An As_{Ga} center in monoclinic Ga2O3 (4i Wyckoff site, 6 O neighbours, mean distance 2.00 Å) was studied in HSE06 hybrid DFT (remark: a further charge may be stable), where its most positive thermodynamically stable charge state equals 2 e and its lowest charge state that is stable equals 0.00 e.
A vanadium-on-Ge substitution in cristobalite-like GeSe2 (space group I-42d) was studied in DD-RSH-CAM (remark: a further charge may be stable; this method missed its lab check), where its most positive thermodynamically stable charge state equals 0.00 e.
A Br_{Se} center in 2H-WSe2 (space group P63/mmc) was studied in HSE06 hybrid DFT (remark: a further charge may be stable; this method missed its lab check), where its most positive thermodynamically stable charge state equals 1 e and its lowest charge state that is stable equals 0.00 e.
Within DD-RSH-CAM, Cd on Ge's site in GeSi3 (space group P-4m2) (an ordered alloy) (remark: a further charge may be stable; this method missed its lab check) is found to have a most positive thermodynamically stable charge state of 0.00 e.
Within DD-RSH-CAM, an In_{Zr} center in ZrO2 (space group Pca21) (remark: this method missed its lab check) is found to have a most positive thermodynamically stable charge state of 1 e and a lowest charge state that is stable of -1 e.
Within HSE06 hybrid DFT, B on As's site in zinc-blende GaAs (space group F-43m) (remark: a further charge may be stable) is found to have a most positive thermodynamically stable charge state of 0.00 e and a lowest charge state that is stable of -2 e.
Within DD-RSH-CAM, a Ti_{i} center in GaSb (remark: a lower state may be missing; a charge may not be stable; a further charge may be stable; this method missed its lab check) is found to have a most positive thermodynamically stable charge state of 2 e.
Within HSE06 hybrid DFT, Ta on Ge's site in alpha-quartz GeO2 (space group P3121) (remark: this method missed its lab check) is found to have a most positive thermodynamically stable charge state of 1 e and a lowest charge state that is stable of -1 e.